[PBEsol on r²SCAN+rVV10 geometries] a free-standing (110) film of 6 cation layers cut from tetragonal (P42/nmc) Hf0.5Zr0.5O2, indexed on a 3.6 × 3.6 × 5.2 Å cell, Hf and Zr in alternate planes, at +1.5% biaxial strain, bare, held to its symmetry (remark: not checked against measurements): bulk energy difference ΔE (equally strained parent crystal minus unstrained monoclinic P21/c) = 130.2 meV per cation
[LDA on r²SCAN+rVV10 geometries] unsupported (010) nanosheet comprising 6 cationic layers of antipolar Pbca-ZrO2, indexing cell 10.1 × 5.3 × 5.1 Å, biaxial strain: +3%, adsorbates: none (remark: not checked against measurements): bulk energy difference ΔE (equally strained parent crystal minus unstrained monoclinic P21/c) = 146.1 meV per cation